Simulation summary

1. MgZrSb (P4/nmm): MS-B86bl computed band gap 0.00 eV
2. In3P2As (P-4m2): GFN1-xTB (tight binding) (remark: without LO-TO splitting) highest zone-center phonon frequency 349 cm⁻¹
3. Ni2Ag2Zn (I4/mmm): LAK density of states within about 0.2 eV of the Fermi level 0.375 states/eV per atom
4. YAg2Zn2 (I4/mmm), +2.4% biaxial strain in the (110) plane, other dimensions held: r2SCAN-L density of states within about 0.2 eV of the Fermi level 0.545 states/eV per atom
5. CaInAlTe4 (P4/nbm): r2SCAN density 4.851 g/cm³, mean distance to the nearest neighbour 2.776 Å, lattice constant a 8.199 Å, lattice constant c 7.050 Å, mean distance from Ca to its 8 nearest neighbours 3.419 Å
6. Li2PtH4 (I4/mmm): PBEsol volume 9.1 Å³ per atom
7. LaFe2Si2 (I4/mmm): optB86b-vdW volume 16.1 Å³ per atom
8. MgTaNi2 (Fm-3m), on the lattice of MgTaRu2: LDA computed band gap 0.00 eV
9. ZnTl2Se4 (I-4): r2SCAN formation energy -0.42 eV per atom
10. MgCd5Te6 (C222): HSE06 (remark: without LO-TO splitting) highest zone-center phonon frequency 247 cm⁻¹
11. Au3Cu5 (Cmmm), +1.2% biaxial strain in the (001) plane: PBEsol volume 13.6 Å³ per atom
12. Ba2In6BiSb (Amm2): r2SCAN+SOC density of states within about 0.2 eV of the Fermi level 0.373 states/eV per atom